First-principles data

Crystal; Symmetry; Functional; θD^el [K]
MgCaTe2; P4/mmm, tetragonal; HISS; 269.5